Calculated properties

orthorhombic BaAsF (Cmcm), -2% equibiaxial strain in (001) | r2SCAN | lowest zone-center optical phonon frequency (negative if imaginary) 82.75 cm^-1
RbBa2O6At (R-3) | r2SCAN | lowest zone-center optical phonon frequency (negative if imaginary) 65.20 cm^-1 | mean high-frequency relative permittivity 3.494 | n_avg (long-wavelength limit, mean over directions) 1.869 | birefringence (ne − no) -0.002
CdB2TiO6 (R-3) | SevenNet-0 (machine-learned potential) | lowest zone-center optical phonon frequency (negative if imaginary) 128.4 cm^-1
orthorhombic InAl2B2N5 (Imm2), ε_[001] = +3%, uniaxial | HSE06 | lowest zone-center optical phonon frequency (negative if imaginary) 133.6 cm^-1
Cs3AgBr2 (I4/mmm) | PBEsol | lowest zone-center optical phonon frequency (negative if imaginary) 18.11 cm^-1 | mean high-frequency relative permittivity 3.544 | n_avg (long-wavelength limit, mean over directions) 1.883
rhombohedral intermetallic V4Mo (R-3m) | PBEsol | lowest zone-center optical phonon frequency (negative if imaginary) 213.3 cm^-1
TiWZn4 (F-43m) | MACE-MPA-0 (machine-learned potential) | lowest zone-center optical phonon frequency (negative if imaginary) 80.96 cm^-1
NbVCu8 (Cmmm) | PBEsol | lowest zone-center optical phonon frequency (negative if imaginary) 108.6 cm^-1
orthorhombic ZrSnO4 (zirconium tin oxide) (Cmmm), at a pressure of 4 GPa | PBEsol | lowest zone-center optical phonon frequency (negative if imaginary) 97.32 cm^-1
trigonal InAl3P3Sb (P3m1) | MACE-MPA-0 (machine-learned potential) | lowest zone-center optical phonon frequency (negative if imaginary) 50.56 cm^-1
CaZnSi3 (I4mm) | HSE06 | lowest zone-center optical phonon frequency (negative if imaginary) 92.35 cm^-1
rhombohedral Ba2CdTeO6 (R-3) | r2SCAN | lowest zone-center optical phonon frequency (negative if imaginary) 22.09 cm^-1 | mean high-frequency relative permittivity 4.116 | n_avg (long-wavelength limit, mean over directions) 2.029
GaAlP2 (C2/m) | PBEsol | lowest zone-center optical phonon frequency (negative if imaginary) 70.99 cm^-1
Pd2Si3 (P63/mmc) | PBEsol | lowest zone-center optical phonon frequency (negative if imaginary) 24.47 cm^-1
tetragonal intermetallic MgZrZn2 (P4/mmm) | HSE06 | lowest zone-center optical phonon frequency (negative if imaginary) 127.1 cm^-1
orthorhombic ZrMoSi2 (zirconium molybdenum silicide) (Pmm2) | PET-OMAD-S (machine-learned potential) | lowest zone-center optical phonon frequency (negative if imaginary) 165.5 cm^-1